First-principles data

* isolated W adatom on Mo(110) whose top layer contains Ge at a fraction of 1/4: r2SCAN+rVV10 (remark: not checked against measurements; the added element's arrangement is assumed) hopping diffusion barrier in the easiest direction 1.063 eV, barrier for exchange with a surface atom 0.420 eV